Calculated properties

When a surface Hf atom (bonded to 6 O; 1.7 Å below the adsorbate-free surface's top heavy atom; one of 3 alike) beside reacted SiH2 (turned into H3OSi (with OH from the slab, on O)) on am-HfO2 with a surface OH concentration of 6.7 per nm² (coverage 0.84 per nm²) is calculated with PBEsol ΔSCF on r2SCAN+rVV10 geometries (remark: its lab check passed, but had no case like this; one small patch, and a learned potential made the glass; other products may be lower; less sure, as electrons probably drifted into a level that the hole pulls down; less sure for a transition metal in a compound), the XPS chemical shift of Hf 4f7/2 from the substrate component is -0.43 eV.